Calculated properties

GGA-PBEsol run on YAlSc2In2N6 in No. 5 (remark: doubtful: it includes the strain energy of another functional's geometry) finished: energy of mixing from YScInN3 and AlScInN3 in the Imm2 structure = 19.12 meV/atom